Calculated properties

Compound  Symmetry  System  Functional  Result
rhombohedral Pb1 Si1 Sn2  R3m  -  PBEsol+D3  average DOS within approximately ±0.2 eV of the Fermi level 0.124 states/eV per atom
orthorhombic C1 Si1 Sn1 Ta1  Pmm2  biaxially strained by -0.8% in the (001) plane  PBEsol  average DOS within approximately ±0.2 eV of the Fermi level 0.512 states/eV per atom; ⟨v_F⟩ 4.006 10⁵ m/s; avg. in-plane stress (+ = tension) -1.900 GPa